DFT results

Compound  Space group  Case  Method  Remark  Result  experiment
Ag₂Cu₃Zn  P4/mmm  -  GGA-PBEsol  -  min. optical phonon freq. at Γ (imag. as negative) 80.09 cm-1  -
Hf3VC2N2  P4mm  -  GGA-PBEsol  without LO-TO splitting  highest Γ-point phonon frequency 676 cm-1  -
In₆NbSbTe₄  C2/m  -  GGA-PBEsol  without LO-TO splitting  highest Γ-point phonon frequency 181 cm-1  -
ordered Sn₀.₅Ge₀.₅O₂  Cmmm  -  HSE06 hybrid DFT  -  formation energy -1.69 eV atom⁻¹  -
RbCdInBr₆  P312  -  r2SCAN meta-GGA  -  formation energy -1.38 eV atom⁻¹  -
BaO  F4̄3m  -  GW (G0W0 from HSE06)  -  calculated band-gap energy 3.86 eV  BaO (Fm-3m): band gap 4.2 eV (single crystal)
AuGaSe2  I-42d  on the lattice of AgGaSe2  HSE06 hybrid DFT  -  calculated band-gap energy 0.19 eV  -
MgV2S2O4  C2/m  -  GGA-PBEsol  -  isotropic aggregate VP 5.350 km s⁻¹; transverse sound velocity vt of the polycrystalline aggregate 2.966 km s⁻¹; elastic Debye temperature θD 392.7 K  -
Ti₂VMo₂  R3̄m  -  r2SCAN meta-GGA  -  min. optical phonon freq. at Γ (imag. as negative) 180.2 cm-1  -
CaLa2Mg  P4/mmm  on the lattice of CaLa2Zn  r2SCAN meta-GGA  -  ρλ perpendicular to the c-axis 24.95 10⁻¹⁶ Ω m²; c-axis resistivity scaling figure of merit (ρ0λ) 23.54 10⁻¹⁶ Ω m²  -
Ag2ZnSnS4  I-42m  -  mBEEF  -  formation energy -0.44 eV atom⁻¹  -
CsK₂Nb₃O₉  P3m1  -  LAK  doubtful: it includes the strain energy of another functional's geometry  formation energy -2.80 eV atom⁻¹  -
BaIn₂TeSe₃  C2  -  HSE06 hybrid DFT  -  calculated band-gap energy 2.58 eV  -
Sc₂TiO  Cmmm  -  HISS  -  atomic volume 15.9 Å3/atom  -
ordered Cd₀.₂₅Zn₀.₇₅Se  R3m  -  r2SCAN meta-GGA  without LO-TO splitting  highest Γ-point phonon frequency 236 cm-1  -
Ag4ICl3  Pm-3m  -  GFN1-xTB (tight binding)  -  transverse sound velocity vt of the polycrystalline aggregate 1.403 km s⁻¹; elastic Debye temperature θD 164.7 K  -